Computed values

ordered Ga0.5Al0.5Sb (P-4m2), substitutional Cl on the Sb site (Cl_Sb), an ordered alloy, with the pure elements as reservoirs / DFT-HSE06 (remark: not checked against measurements) / formation energy with Fermi level in mid gap 0.64 eV / most stable charge with Fermi level in mid gap 2 e / formation energy with Fermi level at valence band top (charge +2) -0.45 eV / formation energy with Fermi level at valence band top (charge 0) 0.89 eV / formation energy with Fermi level at valence band top (charge -1) 1.97 eV
clean Ge(001)-2×1 at an in-plane strain of −3.0%, neutral Al atom on Ge's site, 1.20 nm² cell / r2SCAN+rVV10 / mean length of the Al atom's bonds to the host (in the top atomic layer) 2.50 Å / mean length of the Al atom's bonds to the host (in the second atomic layer) 2.49 Å / mean length of the Al atom's bonds to the host (in the third atomic layer (between the dimer rows)) 2.45 Å / mean length of the Al atom's bonds to the host (in the third atomic layer (under a dimer row)) 2.68 Å / mean length of the Al atom's bonds to the host (in the fourth atomic layer (between the dimer rows)) 2.44 Å / mean length of the Al atom's bonds to the host (in the fourth atomic layer (under a dimer row)) 2.43 Å